We ran GGA-PBEsol on cubic LiMgPdSb (space group F-43m) and found that its V/N is 16.9 A^3/atom.

When cubic Mn₂₈Ni (space group I-43m) is calculated with r²SCAN, the minimum swap energy ΔE_swap over pairs of unlike atoms is -1.08 eV.

We ran r²SCAN+rVV10 on tetragonal Hf₄GaP(102) (space group P4/mcc) and found that its surface energy γ is 2.47 J/m².

We ran r²SCAN on hexagonal ScZrSn(11-20) (space group P6₃/mmc) and found that its surface energy γ is 1.25 J/m².

We ran GGA-PBEsol on a neutral Mg vacancy (VMg) in tetragonal MgAuZn₂ (space group I4/mmm) (under magnesium-rich conditions) and found that its defect formation energy is 0.40 eV.

When La2GdO3 (space group P-3m1) is calculated with r²SCAN, the elongation of the equilibrium morphology is 1, the flatness of the equilibrium crystal shape is 1.02, the surface energy weighted by Wulff facet area fractions is 0.95 J/m², the formation energy ΔE_f for a 5 nm crystallite is -2.920 eV per atom and the sphericity of the Wulff shape is 0.93.

When orthorhombic BaNd₂O₄ (space group Pnma) is calculated with r²SCAN (remark: 4f moments left out), the net magnetic moment μ is 0.00 μ_B/atom.

We ran r²SCAN on hexagonal LuFe₂(10-10) (space group P6₃/mmc) and found that its r²SCAN adsorption energy of O is -3.021 eV.

When cubic ZrBe(001) (space group Pm-3m) is calculated with r²SCAN, the surface energy γ is 2.47 J/m².

We ran r²SCAN on orthorhombic ZrPdAl₂(041) (space group Cmcm) and found that its work function is 4.05 eV.

When Ruddlesden-Popper Sr2TiO4 (space group I4/mmm) is calculated with HSE06 with spin-orbit coupling where it matters, at 300 K, the electron density-of-states effective mass (HSE06) is 1.82 m0.

When orthorhombic Hf₂AlGe₃(001) (space group Amm2) is calculated with RPBE, the RPBE-calculated nitrogen adsorption energy ΔE_N* is 0.02 eV.